First-principles data

Formula  Symmetry  Case  Method  Result
Y2C2Te  I41/amd  (001) surface  r2SCAN+rVV10  work function Φ 3.50 eV
(111)-oriented orthorhombic CaI$_{4}$Sr surface  No. 19  -  r2SCAN+rVV10  surface formation energy 0.30 J m-2
hexagonal AlBeC$_{3}$ScSi  No. 186  -  G₀W₀@r2SCAN  calculated direct bandgap E$_{g}$,dir (G0W0 with SOC) 2.26 eV; lowest direct bandgap relative to the fundamental bandgap (one-shot GW with spin-orbit interaction) 1.31 eV
In5Zr8N11  R-3m  -  DFT-PBEsol  density ρ 6.78 g/cm3; E$_{hull}$ (compound itself excluded from the hull) 45 meV per atom; density of states at the Fermi level 0.20 per eV per atom
(111)-oriented cubic PtRuSc$_{2}$ surface  No. 225  -  DFT-r2SCAN  work function Φ 3.75 eV
orthorhombic Ag$_{2}$GeO$_{3}$  No. 36  -  r2SCAN+rVV10  net magnetization 0.00 μ_B/atom
orthorhombic Ge$_{4}$Sc$_{3}$Sr$_{2}$  No. 62  -  DFT-r2SCAN  ΔE$_{f}$ -0.83 eV per atom
Y5Bi2Te4  R-3m  (0001) surface  r2SCAN+rVV10  surface formation energy 0.13 J m-2
hexagonal CoMn$_{3}$MoN$_{5}$  No. 186  neutral N vacancy defect ($\mathrm{Vac_{N}}$), N-rich conditions  DFT-r2SCAN  formation energy E$_{f}$ 0.42 eV
orthorhombic Ba$_{2}$NiO$_{5}$Zn  No. 38  -  r2SCAN+U  calculated direct band gap 1.51 eV
Pa3GeSe2  Immm  -  r2SCAN+D4  average volume per atom 23.9 Å³ per atom
orthorhombic Se$_{4}$SrY$_{2}$  No. 62  -  r2SCAN+rVV10  G-modulus 29 GPa; elastic modulus (E) 74 GPa